{"formula": "AlGe3N5", "sg": "Pmn21", "xc": "r2SCAN meta-GGA", "density [g/cm³]": 4.93, "energy above competing phases [meV/atom]": 86, "cohesive energy [eV/atom]": 4.76}
{"formula": "Mn6CuGaN2", "sg": "Amm2", "xc": "r2SCAN meta-GGA", "density [g/cm³]": 6.72, "energy above competing phases [meV/atom]": 41, "cohesive energy [eV/atom]": 3.91, "states at Fermi level [per eV per atom]": 0.47}
{"formula": "tetragonal SiTeSe", "sg": "P42/nmc", "xc": "r2SCAN+rVV10", "density [g/cm³]": 4.44, "energy above competing phases [meV/atom]": 42, "cohesive energy [eV/atom]": 3.59}
{"formula": "trigonal MnTi2GeO6", "sg": "P-3", "xc": "r2SCAN+U", "density [g/cm³]": 4.15, "energy above competing phases [meV/atom]": 53}
{"formula": "triclinic Cs5KAsI3", "sg": "P1", "case": "NM calculation", "xc": "r2SCAN meta-GGA", "density [g/cm³]": 2.97, "cohesive energy [eV/atom]": 2.26}
{"formula": "triclinic Hf6V2Ge", "sg": "P1", "xc": "r2SCAN meta-GGA", "density [g/cm³]": 11.81, "energy above competing phases [meV/atom]": 62, "cohesive energy [eV/atom]": 5.89, "states at Fermi level [per eV per atom]": 0.75}
{"formula": "Sc2O3", "sg": "R-3c", "case": "no spin", "xc": "r2SCAN+rVV10", "density [g/cm³]": 3.95, "cohesive energy [eV/atom]": 7.27, "measured": "Sc2O3 (Ia-3): cohesive energy = 7.07 eV per atom (heats of formation); Sc2O3 (cubic, Ia-3): density = 3.86 g/cm³ (293 K)"}
{"formula": "orthorhombic La2BN3", "sg": "Pmmn", "xc": "r2SCAN meta-GGA", "density [g/cm³]": 5.50, "cohesive energy [eV/atom]": 6.28}
{"formula": "triclinic CaBi2SiO6", "sg": "P-1", "xc": "r2SCAN meta-GGA", "density [g/cm³]": 6.69, "energy above competing phases [meV/atom]": 14, "cohesive energy [eV/atom]": 5.11}
{"formula": "tetragonal SnWO5", "sg": "P4/nmm", "xc": "r2SCAN+rVV10", "density [g/cm³]": 6.67, "energy above competing phases [meV/atom]": 206, "cohesive energy [eV/atom]": 5.69}
{"formula": "orthorhombic MnNBr", "sg": "Pmmn", "xc": "r2SCAN+rVV10", "density [g/cm³]": 4.96, "energy above competing phases [meV/atom]": 265, "cohesive energy [eV/atom]": 3.82}
{"formula": "Zn2GaO3(NO3)", "sg": "Cm", "xc": "r2SCAN+rVV10", "density [g/cm³]": 4.37, "energy above competing phases [meV/atom]": 84, "cohesive energy [eV/atom]": 4.09}
{"formula": "fluorite HfO2", "xc": "r2SCAN meta-GGA", "density [g/cm³]": 10.80, "energy above competing phases [meV/atom]": 81, "cohesive energy [eV/atom]": 7.74, "measured": "density = 10.3 g/cm³ (fluorite, high-temperature phase); HfO2 (phase not stated): cohesive energy = 7.98 eV per atom (atomization enthalpy at 298 K, from measured heats, thermochemical cycle)"}
{"formula": "monoclinic GaSbTe3", "sg": "C2/m", "case": "NM calculation", "xc": "r2SCAN+rVV10", "density [g/cm³]": 5.62, "cohesive energy [eV/atom]": 2.83}
{"formula": "trigonal In2GeSe2", "sg": "P-3m1", "xc": "r2SCAN+rVV10", "density [g/cm³]": 6.09, "energy above competing phases [meV/atom]": 256, "cohesive energy [eV/atom]": 3.22, "states at Fermi level [per eV per atom]": 0.24}
{"formula": "triclinic Ga2SiO3", "sg": "P1", "xc": "r2SCAN meta-GGA", "density [g/cm³]": 4.08, "energy above competing phases [meV/atom]": 61, "cohesive energy [eV/atom]": 5.18, "states at Fermi level [per eV per atom]": 0.05}
{"formula": "tetragonal Nb21Si8", "sg": "P4/mbm", "case": "NM calculation", "xc": "r2SCAN meta-GGA", "density [g/cm³]": 7.42, "cohesive energy [eV/atom]": 6.41, "states at Fermi level [per eV per atom]": 0.519}
{"formula": "monoclinic LiCo2O4", "sg": "C2/c", "xc": "r2SCAN+U", "density [g/cm³]": 4.96, "energy above competing phases [meV/atom]": 7}
{"formula": "tetragonal Mn4Fe4C", "sg": "I4/mmm", "xc": "r2SCAN meta-GGA", "density [g/cm³]": 7.40, "cohesive energy [eV/atom]": 4.27, "states at Fermi level [per eV per atom]": 0.359}
{"formula": "cubic Fe4Co3Ni", "sg": "Im-3m", "xc": "r2SCAN meta-GGA", "density [g/cm³]": 8.34, "energy above competing phases [meV/atom]": 43, "cohesive energy [eV/atom]": 4.84, "states at Fermi level [per eV per atom]": 0.77}
{"formula": "tetragonal Ba5TbTe3", "sg": "I4/mmm", "xc": "r2SCAN meta-GGA", "density [g/cm³]": 4.69, "energy above competing phases [meV/atom]": 33, "states at Fermi level [per eV per atom]": 0.43}
{"formula": "rhombohedral Ti17CrO3", "sg": "R3m", "xc": "GGA-PBEsol", "density [g/cm³]": 4.94, "energy above competing phases [meV/atom]": 93, "states at Fermi level [per eV per atom]": 0.74}
{"formula": "orthorhombic CoPd11Tl12", "sg": "Fmmm", "xc": "r2SCAN meta-GGA", "density [g/cm³]": 11.86, "energy above competing phases [meV/atom]": 40, "cohesive energy [eV/atom]": 3.30, "states at Fermi level [per eV per atom]": 0.47}
{"formula": "hexagonal ScNi4Si3", "sg": "P63/mmc", "xc": "r2SCAN meta-GGA", "density [g/cm³]": 6.21, "energy above competing phases [meV/atom]": 123, "cohesive energy [eV/atom]": 5.17, "states at Fermi level [per eV per atom]": 0.47}